Calculated properties

crystal; space group; system; functional; remark; result; experiment
(1 1 0) SiO2 surface; C2221; 4.4 Å thin film; DFT (r2SCAN); -; electron affinity 2.36 eV; SiO2 (amorphous): electron affinity = 0.9 eV (298 K)
Ni6FeMn; Fm-3m; neutral Ni on the Fe site, supercell of 32 atoms; DFT-PBEsol; -; "mean outward shift of the defect site's first shell of neighbours -0.004 Å; largest shift of a host atom 0.004 Å"; -
wurtzite MgO; P63mc; -; DFT (r2SCAN); -; electron effective mass 0.36 electron masses; -
LaIrGe3; I4mm; -; revPBE; doubtful: it includes the strain energy of another functional's geometry; formation energy -0.65 eV per atom; -
Al2GaP2As; Imm2; -; GW (G0W0@PBE); -; theoretical band gap 2.02 eV; -
ordered Zr0.25Ti0.75Si2; Amm2; substitutional Ge impurity at the Si site (next to 4 Si and 4 Ti), 1 out of 24; DFT (r2SCAN); -; substitution energy 0.27 eV; -
(1 1 0) BiIn surface; F-43m; 9.7 Å thin film; DFT-PBE; -; ionization energy 4.15 eV; -
(11-20) CrNaSe2 surface; R-3m; 7.6 Å thin film; DFT-PBE; -; ionization energy 4.17 eV; -
C3Si5; R3m; -; WC; -; density of states within about 0.2 eV of the Fermi level 0.188 states/eV per atom; -
CaCd2As2; P-3m1; -; DFT-PBEsol; -; theoretical smallest direct gap 0.273 eV; -
(1 1 0) PdAsSe surface; P213; 8.6 Å thin film; PET-MAD-S 1.6 (machine-learned potential); -; surface energy 0.79 J/m²; -
(1 1 0) B1 BaS surface; -; 8.9 Å thin film; DFT-PBE; -; electron affinity 1.51 eV; BaS (cubic, Fm-3m): electron affinity = 0.84 eV (800 K)